{"formula": "(101) surface of α-cristobalite SiO₂ with 4.9 Q³ silanols per nm²", "case": "reaction O-WF5* + H2S → O-WF4(SH)* + HF (co-reactant's ligand exchange; following O-H* + WF6 → O-WF5* + HF; the grafted W is bonded to one O of the surface), cell area 1.63 nm²", "xc": "r2SCAN+rVV10", "remark": "not checked against measurements", "energy of adsorption of the unreacted species (exothermic taken as negative) [eV]": -0.42, "energy of reaction ΔEr (reactants and products both separated) [eV]": 0.67, "reaction energy from separated reactants to separated products at the most favorable site found [eV]": 0.56, "pre-desorption reaction energy E_rxn (vs. separated reactants) [eV]": 0.14, "energy cost of releasing the product molecule from the surface into the gas phase [eV]": 0.53}